DFT results

CoAg2Al (space group P3m1) | PBEsol | wavenumber of the lowest-lying optical phonon at the Brillouin zone centre (negative if imaginary): 62.65 1/cm
NbSe2, sheet | LDA | wavenumber of the lowest-lying optical phonon at the Brillouin zone centre (negative if imaginary): 131.8 1/cm
BaF2 (space group Fm-3m), on the lattice of SrF2 | PBEsol | wavenumber of the lowest-lying optical phonon at the Brillouin zone centre (negative if imaginary): 292.0 1/cm
MoSe$_2$, isolated sheet, in-plane uniaxial ε = +2%, ⊥ shortest lattice translation | PBE | wavenumber of the lowest-lying optical phonon at the Brillouin zone centre (negative if imaginary): 159.8 1/cm
CrReCo2P2 (space group Pmn21) | PET-OMat-S (machine-learned potential) | wavenumber of the lowest-lying optical phonon at the Brillouin zone centre (negative if imaginary): 117.4 1/cm
MoNbN$_2$ (space group P-6m2, No. 187) | PET-OMat-S (machine-learned potential) | wavenumber of the lowest-lying optical phonon at the Brillouin zone centre (negative if imaginary): 104.1 1/cm
Ga$_2$Sc$_2$YN$_5$ (space group R-3m, No. 166) | PBEsol | wavenumber of the lowest-lying optical phonon at the Brillouin zone centre (negative if imaginary): 77.22 1/cm | one-third of the trace of the high-frequency dielectric tensor: 9.424 | mean long-wavelength refractive index: 3.070
InGaS2 (space group P-3m1) | PET-OMAD-S+D3(BJ) (machine-learned potential) | wavenumber of the lowest-lying optical phonon at the Brillouin zone centre (negative if imaginary): 16.09 1/cm
wurtzite GaN (space group P63mc), +2% uniaxial strain along [1-100] | Stillinger-Weber (force field) | wavenumber of the lowest-lying optical phonon at the Brillouin zone centre (negative if imaginary): 170.2 1/cm
HfSiS (space group P4/nmm, No. 129) | AM05 | wavenumber of the lowest-lying optical phonon at the Brillouin zone centre (negative if imaginary): 101.2 1/cm
SnTi$_3$ (space group Pm-3m, No. 221) | PBE | wavenumber of the lowest-lying optical phonon at the Brillouin zone centre (negative if imaginary): 155.5 1/cm
cubic TiBaO$_3$ (space group Pm-3m, No. 221) | PBEsol | wavenumber of the lowest-lying optical phonon at the Brillouin zone centre (negative if imaginary): -195.2 1/cm
Ag$_3$Ni (space group Cmmm, No. 65) | PET-OMat-S (machine-learned potential) | wavenumber of the lowest-lying optical phonon at the Brillouin zone centre (negative if imaginary): 41.36 1/cm
Pd$_7$IrGe$_2$Si$_6$ (space group Pm, No. 6) | PET-OMat-S (machine-learned potential) | wavenumber of the lowest-lying optical phonon at the Brillouin zone centre (negative if imaginary): 61.42 1/cm
Ag$_2$FBr (space group R-3m, No. 166) | PET-MAD-S 1.6 (machine-learned potential) | wavenumber of the lowest-lying optical phonon at the Brillouin zone centre (negative if imaginary): 63.11 1/cm
Ag$_2$Ru (space group Fm-3m, No. 225) | PET-OMat-S (machine-learned potential) | wavenumber of the lowest-lying optical phonon at the Brillouin zone centre (negative if imaginary): 122.9 1/cm